Within r2SCAN + Landauer transport, Zn at the Σ9 (114)[1$\bar{1}$0] symmetric tilt grain boundary in bcc Mo (dopant on Mo site, 2.37 dopant atoms/nm²) (remark: this method missed its lab check on pure metals' clean boundaries; may not be converged) is found to have a change in specific resistance relative to the clean grain boundary of -0.060 fΩ m², a RA product of 0.830 fΩ m², a mean probability of electron backscattering at the interface of 50.5 % and a ballistic Landauer conductance per unit area of 0.6082 ×10¹⁵ S/m².

thermal ALD of Ru on Ru(0001) using Ru(CH$_2$CHCHCH$_2$)(CO)$_3$ and O$_3$ (doses: 10 Pa for 2 s then 100 Pa for 10 s, with 5 s purges) was studied in a mean-field microkinetic model on rev-vdW-DF2 (worse than guessing on published processes) (remark: this model missed its lab check; the precursor already loosens a ligand as it lands; the model has no sink for the precursor's carbon, so any that stays limits growth; self-limited growth), where its net areal density of Ru atoms added per cycle at 200 °C equals 3.9 atoms/nm², its net areal density of Ru atoms added per cycle at 300 °C equals 4.0 atoms/nm² and its net areal density of Ru atoms added per cycle at 400 °C equals 4.5 atoms/nm².

Within r2SCAN on r2SCAN+rVV10 geometries, a surface Co atom (bonded to 9 Co, and to Cl of the adsorbate; 0.1 Å above the adsorbate-free surface's top heavy atom; one of 6 alike) beside reacted Cl2 (split into 2 × Cl (on Co)) on adsorbate-free Co (0001) facet (adsorbate coverage of 1.19 per nm²) (remark: other products may be lower) is found to have a Bader charge on Co in the ground state of 0.12 e, a final-state Bader charge of Co, including the core-hole charge of 0.00 e, a local spin moment m$_s$(Co) in the ground state of 1.83 Bohr magnetons, a spin magnetic moment localised on the cobalt site with the core-level vacancy present of 0.51 Bohr magnetons and a spread of the Co 2p3/2 initial-state shifts across like atoms (highest minus lowest) of 0.07 eV.

gaseous Ru(CO)(PF3) (name: carbonyl(trifluorophosphine)ruthenium) was studied in B2GP-PLYP-D3(BJ)//ωB97X-D3(BJ) (remark: a ground state's spin is unsure), where its E(triplet) − E(singlet) equals 0.41 eV.

Within HSE06 on r2SCAN geometries, P63mc 4H-SiC with 6.25% Sn occupancy of the C sublattice (3.0×10²¹ cm⁻³) (ordered array of neutral impurities on hexagonal (h) sites, 4 nearest-neighbor Si, pure host's r2SCAN lattice, local symmetry 3m, spin-orbit coupling neglected) (remark: not checked against measurements; another form is close in energy, and other methods may prefer it; the doped cell is a semimetal) is found to have a calculated mean energy of the lowest Sn p level in the gap (above the valence band edge) of 1.15 eV, a calculated bottom of the lowest Sn p level in the gap (above the valence band edge) of 1.07 eV, a calculated top of the lowest Sn p level in the gap (above the valence band edge) of 1.22 eV, a filling of the lowest Sn p level in the gap of 100 % and a share on Sn of the lowest Sn p level in the gap of 38 %.

Within r2SCAN+rVV10, NH$_3$ adsorbed on a freestanding MoS$_2$ monolayer with one S vacancy per 16 top-layer S sites (0.72 intact molecules per nm²) (remark: not checked against measurements) is found to have an energy of adsorption, negative when adsorption is favorable of -0.28 eV.

Within RPBE//rev-vdW-DF2, SiI$_2$CH$_2$CHCH$_2$* decomposition to CH$_2$CHCH$_2$* + SiI$_2$* on an Si-terminated MnP-type RhSi(011) slab with axes labelled so that b < a < c (remark: not checked against measurements) is found to have a Δ$_r$E for separately adsorbed species of -0.22 eV.

Within transition-state theory on r2SCAN+rVV10, HfCl4 adsorbed on a full inhibitor layer of pyridine (bound by pyridine + H* → C5H6N*; 1.4 per nm²), less one molecule per cell, on amorphous TiO2 with 4.1 OH per nm² (1.46 nm² cell, gas at 10 Pa) (remark: not checked against measurements; one patch of a glass that a learned potential made; with estimated vibrations) is found to have a log10 θ$_{eq}$ of the intact molecule at 250 °C, neglecting reactions of 0.0.

The reaction SiMe2(NMe2)2 → SiC6H18N2(H)* (in which the surface's O-H bond parts, with what it took from the surface in brackets; SiMe2(NMe2)2 = bis(dimethylamino)dimethylsilane) on OH-terminated disordered RuO$_2$ layer on Ru(0001) at 3.8 OH/nm², modelling native ruthenium oxide (at a gas pressure of 10 Pa, in a 1.57 nm² simulation cell) was studied in transition-state theory on optB88-vdW//r2SCAN+rVV10 (remark: r2SCAN+rVV10 missed its lab check on sticking probabilities; includes a change of the surface's moments; includes a rearrangement of the surface; its electronic state is in doubt; no saddle was found; one patch of a glass that a learned potential made; the product can fall back, so it assumes a further step that takes 1 s), where its log10 of the net rate per site in s⁻¹ at 150 °C, ignoring competing reactions equals 4.2, its log10 of the net rate per site in s⁻¹ at 250 °C, ignoring competing reactions equals 1.1, its log10 of the net rate per site in s⁻¹ at 350 °C, ignoring competing reactions equals -1.5 and its log10 of the net rate per site in s⁻¹ at 450 °C, ignoring competing reactions equals -3.3.

The reaction Mo(CO)6 → Mo(CO)5* + CO at a full inhibitor layer of benzenethiol (bound by PhSH + OH* → C6H5S* + H2O; 2.7 per nm²), less one molecule per cell, on amorphous Al2O3 with 7.2 OH per nm² (1.11 nm² cell, gas at 10 Pa) was studied in transition-state theory on rev-vdW-DF2//r2SCAN+rVV10 (remark: not checked against measurements; one patch of a glass that a learned potential made; the slab has a lower form; with estimated vibrations), where its decadic logarithm of the rate coefficient in s⁻¹ for reaction out of the adsorbed state at 250 °C equals -2.6.

the reaction hfac* + HI* → Hhfac* + I* on Rh(111) (Hhfac: hexafluoroacetylacetone (enol), hfac: hexafluoroacetylacetonate) was studied in RPBE//rev-vdW-DF2 (remark: a lower minimum lies just before the saddle), where its activation energy E$_a$ (reference: reactants adsorbed separately) equals 0.07 eV.

W segregant at the coincidence interface between Mo(110) and β-Si$_3$N$_4$(0001) (1 solute per 1.05 nm², 15:2 surface unit cell match, twist angle 19.5°, Si$_3$N$_4$ strain 3.6% and 1.5%) was studied in r2SCAN meta-GGA (remark: this method missed its lab check; an idealized interface, with no sites tried inside the Si3N4; may not be fully relaxed; includes a transfer of charge that parted faces wouldn't have), where its Rice-Wang change in cleavage work per impurity atom (negative when embrittling), impurity left on the Si$_3$N$_4$ side of the cleaved interface equals 1.91 eV and its solute-induced change in the work of separation per unit area, with the solute left on the Si$_3$N$_4$ fracture surface equals 0.29 J/m2.

The band of the antisymmetric deformation of GeH3 bonded to Ge (mixed with the antisymmetric deformation of GeH3 bonded to Si; 3 modes per cell) at the reacting site after the step Ge2H6(g) → GeH3* + GeH3* (at neighbouring atoms of two dimers in one row (bare Si and bare Ge)) on Si(001)-2×1 with all other surface sites capped by H (2.4 nm² per periodic cell) was studied in DFT (PBEsol) (remark: not checked against measurements; the product may have lower forms; rough, from few k-points), where its infrared intensity per cell, sum of the two in-plane polarizations equals 130 km/mol.

LaPt [#63] (J ⟂ [001] within the (110) surface plane, single crystal, Fuchs-Sondheimer-type diffuse surfaces with p = 0) was studied in r2SCAN + a Boltzmann size-effect model (remark: not checked against measurements; its bulk resistivity comes from a calculation that missed its lab check), where its resistivity of a 5 nm wide square wire at 295 K equals 58.7 micro-ohm cm, its resistivity of a 10 nm wide square wire at 295 K equals 40.8 micro-ohm cm and its resistivity of a 20 nm wide square wire at 295 K equals 32.1 micro-ohm cm.

I transfer from adsorbed TiI3 to the Si/Ti-terminated C54-TiSi2(131) surface (unit cell with a < b < c) to give TiI2* and I* was studied in rev-vdW-DF2 (remark: this method missed its lab check), where its energy barrier for the surface reaction from the adsorbed initial state equals 0.16 eV.

Tetrakis(dimethylamido)hafnium adsorbed on a full inhibitor layer of butylamine (bound by BuNH2 → C4H10N* + ½ H2; 6.1 per nm²), less one molecule per cell, on bare Cu(111) (1.48 nm² cell, gas at 10 Pa) was studied in transition-state theory on optB88-vdW//r2SCAN+rVV10 (remark: not checked against measurements; with estimated vibrations), where its log10 θ$_{eq}$ of the intact molecule at 250 °C, neglecting reactions equals -7.8.